Simulation summary

Co1 Ni1 Ti4 (No. 216) by DFT-PBE → largest local spin magnetic moment μ_spin 0.000 μ_B
Cu2 O2 Sr1 (No. 141) by MACE-MPA-0 (machine-learned potential) → formation energy -1.5 eV per atom
C2 Ge1 Sn1 (No. 8) by DFT-r2SCAN → average volume per atom 14 Å³ per atom
Ba3 Si2 (No. 96) by PBE+D3(BJ) → min. optical phonon freq. at Γ (imag. as negative) 34.48 1/cm
thiospinel Co3S4, +1.5% biaxial strain in (110), no Poisson relaxation by DFT-PBEsol → density of states within about 0.4 eV of the Fermi energy 0.714 states/eV per atom
C3 Ge1 Si3 Sn1 (No. 5) by PET-OMAD-S (machine-learned potential) → average volume per atom 14 Å³ per atom
Al10 Mo1 Ni1 (No. 149), (0001)-plane biaxial strain: -1% by AM05 → density of states within about 0.4 eV of the Fermi energy 0.486 states/eV per atom, energy relative to the unstrained structure 1.978 meV atom⁻¹, average in-plane stress (σxx + σyy)/2 (tensile > 0) -2.246 GPa
SnWO5 (Pm) by RPBE → formation energy -1.7 eV per atom
cubic CsSnBr3 (Pm-3m), +2.4% biaxial strain in the (001) plane by DFT-r2SCAN → calculated lowest direct band-gap energy E_dir 0.666 eV
As2 S6 Sn1 Tl2 (No. 147) by DFT-PBE → formation energy -0.3 eV per atom
TaNiGa2 (I4/mmm) by PET-OMat-S (machine-learned potential) (remark: doubtful: it relaxed to a cell whose proportions differ from the given one's by over 8%) → min. optical phonon freq. at Γ (imag. as negative) -87.98 1/cm
Ta1 Te4 W1 (No. 187) by rev-vdW-DF2 → lattice parameter a 3.618 angstrom, c-axis length 14.01 angstrom, calculated density 9.154 g/cc, average nearest-neighbour interatomic distance 2.771 angstrom
Lu1 O4 Ta1 (No. 31), in the ScTaO4 lattice by DFT (LDA) (remark: doubtful) → direction-averaged hole mass mh (harmonic mean) 4.133 m_e
Mo2 Re1 Se8 W1 (No. 25), (010)-plane biaxial strain: -1% by GFN1-xTB (tight binding) (remark: doubtful: it relaxed to a cell whose proportions differ from the given one's by over 8%) → density of states within about 0.4 eV of the Fermi energy 0.246 states/eV per atom, energy relative to the unstrained structure 1.869 meV atom⁻¹, average in-plane stress (σxx + σyy)/2 (tensile > 0) -1.343 GPa
hexagonal TaSi2, (11-20)-plane biaxial strain: -1.5% by DFT-PBEsol → strain perpendicular to the (11-20) plane 0.701 %
anatase TiO2 (No. 141), (100)-plane biaxial strain: +3% by DFT-PBEsol (remark: doubtful) → direction-averaged hole mass mh (harmonic mean) 1.478 m_e [lab value: unstrained TiO2 (anatase, I41/amd): hole mass = 0.8 m_e (298 K)]
La1 Pd2 Si3 (No. 191), in the LaPd2Ga3 lattice by DFT-PBE → calculated bandgap energy 0.0 eV
C5 Hf2 Nb1 Ta2 (No. 166), (0001)-plane biaxial strain: -2% by DFT-PBE → density of states within about 0.2 eV of the Fermi energy 0.261 states/eV per atom, energy relative to the unstrained structure 18.23 meV atom⁻¹, average in-plane stress (σxx + σyy)/2 (tensile > 0) -13.04 GPa
Bi1 Ca1 Mg2 P1 (No. 156) by WC (remark: without LO-TO splitting) → ω_max(Γ) 291 1/cm
Fe1 Mn1 Pd2 (No. 47) by DFT-PBEsol → density of states within about 0.4 eV of the Fermi energy 0.737 states/eV per atom, largest local spin magnetic moment μ_spin 3.547 μ_B
Cd4 Mg1 Te6 Zn1 (No. 8), (001)-plane biaxial strain: +0.5% by DFT-r2SCAN → direction-averaged hole mass mh (harmonic mean) 0.256 m_e
Al2 Ga3 In1 N6 (No. 8), (001)-plane biaxial strain: +1% by DFT-PBEsol → me* 0.19 m_e
Ag2 Au1 Cu1 Sn2 (No. 164) by PET-OMat-S (machine-learned potential) → average volume per atom 20 Å³ per atom
As2 Se3, two-dimensional (2D) nanosheet by PBE0@PBE → ionization energy 5.9 eV